Simulation summary

| formula | symmetry | method | result | experiment |
|---|---|---|---|---|
| triclinic Li₃InV₂O₈ | P1 | r2SCAN | density 3.26 g/cm3; E_hull (compound itself excluded from the hull) 61 meV atom⁻¹; cohesive energy of the solid 5.18 eV per atom | - |
| orthorhombic GdAsO₃ | Pnma | r2SCAN | density 6.48 g/cm3; E_hull (compound itself excluded from the hull) 67 meV atom⁻¹; cohesive energy of the solid 5.61 eV per atom | - |
| rhombohedral Cs₄NaGeWO₃F₉ | R3m | r2SCAN | density 4.99 g/cm3; cohesive energy of the solid 4.55 eV per atom | - |
| monoclinic MnFe₄NSe₄ | P2/c | r2SCAN | density 4.56 g/cm3; E_hull (compound itself excluded from the hull) 102 meV atom⁻¹; cohesive energy of the solid 4.04 eV per atom | - |
| tetragonal Ta₃W₂Ni₄ | I4/mmm | r2SCAN | density 14.92 g/cm3; E_hull (compound itself excluded from the hull) 25 meV atom⁻¹; cohesive energy of the solid 6.72 eV per atom; density of states at the Fermi level 0.44 per eV per atom | - |
| orthorhombic BaLuGaTaN₃ | Cmcm | r2SCAN | density 8.38 g/cm3; E_hull (compound itself excluded from the hull) 97 meV atom⁻¹; cohesive energy of the solid 5.81 eV per atom; density of states at the Fermi level 0.10 per eV per atom | - |
| Ba4Ta2S9 | Imm2 | r2SCAN | density 4.70 g/cm3; cohesive energy of the solid 5.24 eV per atom | - |
| monoclinic TbGeSe₃ | P2₁/c | r²SCAN+D4 | density 6.75 g/cm3; E_hull (compound itself excluded from the hull) 60 meV atom⁻¹ | - |
| Rb2GdScO4 | P2/c | r²SCAN+rVV10 | density 5.69 g/cm3; E_hull (compound itself excluded from the hull) 22 meV atom⁻¹; cohesive energy of the solid 5.64 eV per atom | - |
| tetragonal FeAl₂O₄ (iron aluminate) | I4₁/amd | r²SCAN+U | density 4.26 g/cm3; E_hull (compound itself excluded from the hull) -7 meV atom⁻¹ | FeAl2O4 (spinel, Fd-3m): density 4.28 g/cm³ (298 K, X-ray) |
| monoclinic TlSr₂MoReTcO₁₂ | C2/c | r2SCAN | density 5.62 g/cm3; E_hull (compound itself excluded from the hull) 9 meV atom⁻¹ | - |
| RbCuGeS3 | C2/c | r2SCAN | density 3.71 g/cm3; E_hull (compound itself excluded from the hull) 6 meV atom⁻¹; cohesive energy of the solid 3.66 eV per atom | - |
| cubic PdS₂ (palladium disulfide) | Fd3̄m | r²SCAN+rVV10 | density 4.74 g/cm3; E_hull (compound itself excluded from the hull) 109 meV atom⁻¹; cohesive energy of the solid 3.77 eV per atom | PdS2 (orthorhombic, Pbca): density 4.71 g/cm³ |
| rhombohedral Zr₇N₈ | R3̄m | r2SCAN | density 6.79 g/cm3; E_hull (compound itself excluded from the hull) 71 meV atom⁻¹; cohesive energy of the solid 7.02 eV per atom; density of states at the Fermi level 0.23 per eV per atom | - |
| tetragonal Ta₈W₇Au₆ | I4/mmm | r2SCAN | density 18.34 g/cm3; E_hull (compound itself excluded from the hull) 21 meV atom⁻¹; cohesive energy of the solid 6.76 eV per atom; density of states at the Fermi level 0.39 per eV per atom | - |
| rhombohedral Pt₂Au₃ | R3̄m | r2SCAN | density 19.69 g/cm3; E_hull (compound itself excluded from the hull) 25 meV atom⁻¹; density of states at the Fermi level 0.66 per eV per atom | - |
| LiIn4Al3As6Te2 | P-4 | r²SCAN+rVV10 | density 4.84 g/cm3; E_hull (compound itself excluded from the hull) 18 meV atom⁻¹; cohesive energy of the solid 3.46 eV per atom | - |
| cubic Mn₂Fe₂₁B₆ | Fm3̄m | r2SCAN | density 7.35 g/cm3; E_hull (compound itself excluded from the hull) 52 meV atom⁻¹; cohesive energy of the solid 5.00 eV per atom; density of states at the Fermi level 0.69 per eV per atom | - |
| tetragonal Ba₂LuSi₂O₂S₄F₃ | P4/mmm | r2SCAN | density 3.78 g/cm3; E_hull (compound itself excluded from the hull) 173 meV atom⁻¹; cohesive energy of the solid 5.36 eV per atom | - |
| cubic PtCd₃ | Pm3̄m | r2SCAN | density 11.95 g/cm3; E_hull (compound itself excluded from the hull) 74 meV atom⁻¹; cohesive energy of the solid 2.45 eV per atom; density of states at the Fermi level 0.29 per eV per atom | - |
| orthorhombic MnFe₂Ge₃ | Cmmm | r2SCAN | density 7.23 g/cm3; E_hull (compound itself excluded from the hull) 54 meV atom⁻¹; cohesive energy of the solid 4.07 eV per atom; density of states at the Fermi level 0.43 per eV per atom | - |
| TaW7 | P4/mmm | r2SCAN | density 18.90 g/cm3; E_hull (compound itself excluded from the hull) 2 meV atom⁻¹; cohesive energy of the solid 8.02 eV per atom; density of states at the Fermi level 0.31 per eV per atom | - |
| GdCuHg7Cd3Te4Se8 | P1 | r²SCAN+rVV10 | density 7.07 g/cm3; E_hull (compound itself excluded from the hull) 94 meV atom⁻¹; cohesive energy of the solid 2.48 eV per atom | - |
| ZrSn(BO3)2 | R-3 | r2SCAN | density 4.48 g/cm3; E_hull (compound itself excluded from the hull) 81 meV atom⁻¹; cohesive energy of the solid 6.46 eV per atom | - |